Simulation summary

magnesium orthosilicate in Fd3̄m, Bi_Mg center, doped with 6.25% bismuth by PBEsol+D3(BJ) -> M_tot per cell 1 μ_B, maximum atom-resolved spin moment 0.315 μ_B
BaSr₃Ge₂As₄ in P2₁ by r²SCAN -> strong-absorption onset (α = 10 μm⁻¹) 1.480 eV, reflectivity at 589 nm 37.31 %, refractive index at 589 nm 3.708, Im(ñ) at 589 nm 1.223, refractive index at 193 nm 1.447, Im(ñ) at 193 nm 1.967
BaZn₂AlSn intermetallic in I4mm, (100) surface plane, 9.2 Å thick film by r²SCAN+D3(BJ)+SOC -> surface energy 0.94 J m⁻²
Li₂ThAs₂ (lithium thorium arsenide) in P3̄m1, Se_As center, 1 in every 18 substituted by GGA-PBEsol (remark: doubtful) -> energy of substitution -0.86 eV
Mg₃MnO₄ (magnesium manganese oxide) in I4/mmm, (100) surface plane, 4.3 Å thick film by r²SCAN (remark: not the ground state) -> EA 1.93 eV
Cr₂PdTe₆ (chromium palladium telluride) in P3̄1m, isolated sheet, number of layers: 2 by r²SCAN+rVV10 -> D(E) averaged from about 0.2 eV below to about 0.2 eV above EF 0.356 states/eV per atom, electron spin polarization in an energy window around EF 14.27 %, maximum atom-resolved spin moment 3.076 μ_B
Sr₂BiI (strontium bismuth iodide) in R3̄m, (112̄0) surface plane, 9.7 Å thick film by HSEsol -> EA 2.71 eV
BaSr₂Cu intermetallic in R3̄m by HSE -> calculated band-gap energy 0.00 eV
ZrSeTe in P2₁/m, isolated sheet, number of layers: 2 by HSE06+D3(BJ) -> calculated band-gap energy 0.26 eV
Cr₆N₂AsP in I4̄2m by TM (remark: doubtful: it includes the strain energy of another functional's geometry) -> energy relative to the composition-weighted average of Cr₃NAs and Cr₃NP in their I4/mcm forms 17.23 meV/atom
BaCu₂Ga₅ intermetallic in Immm by PET-OMat-S (machine-learned potential) -> K0 56 GPa
Be₂₅As₂Te₂₇ in R3m, long dopant–dopant distance by OFR2 -> calculated largest eigenvalue gap in the neighborhood of the Fermi level 0.917 eV, calculated energy of the lowest unoccupied state relative to the highest occupied state 0.000 eV